Computed values

| crystal | symmetry | system | functional | remark | phononic thermal conductivity kph at 200 K [W m-1 K-1] | phononic thermal conductivity kph at 400 K [W m-1 K-1] | phononic thermal conductivity kph at 600 K [W m-1 K-1] |
|---|---|---|---|---|---|---|---|
| MgO | Fm-3m | As on O's site, charge -1, no free-carrier scattering, 1e20 defects/cm³ | PBEsol (partly with r2SCAN force constants) + T-matrix and Boltzmann transport | the same calculation in r2SCAN missed its lab check on dopants that give free carriers; the defect's scattering is probably a little low | 49.6 | 27.6 | 19.0 |
| 4H-SiC | - | Ga_Si center, 4H structure, h site of the Si sublattice, defect charge -1, 1 × 10^20 defects per cm³, scattering by free carriers omitted, mean over directions | HSE06 (partly with r2SCAN force constants) + T-matrix and Boltzmann transport | the same calculation in r2SCAN missed its lab check on dopants that give free carriers; the defect's scattering is probably a little low; from a small supercell, whose images affect the defect strongly | 392 | 163 | 109 |
| AlAs | - | C_Al center, net charge +1 per defect, number density 1 x 10^20/cm^3, scattering by free charge carriers excluded | HSE06 (partly with r2SCAN force constants) + T-matrix and Boltzmann transport | the same calculation in r2SCAN missed its lab check on dopants that give free carriers; the defect's scattering is probably a little low | 70.3 | 37.9 | 26.5 |
| GaP | - | Cl_P center, net charge +2 per defect, number density 1 x 10^20/cm^3, scattering by free charge carriers excluded | PBEsol (partly with r2SCAN force constants) + T-matrix and Boltzmann transport | the same calculation in r2SCAN missed its lab check on dopants that give free carriers; the defect's scattering is probably a little low | 50.1 | 27.9 | 19.9 |